DFT results

alpha-cristobalite SiO₂ (101) surface carrying 4.9 × 10¹⁴ single silanols/cm², band of the umbrella of CH3 bonded to Hf (one mode per cell) at the reacting site after the step O-H* + Hf(MeCp)2Me(OMe) → O-Hf(MeCp)2Me* + MeOH, 1.6 nm² cell / GGA-PBEsol (remark: not checked against measurements; the product may have lower forms) / infrared intensity (per cell, field normal to the surface): 0.1 km/mol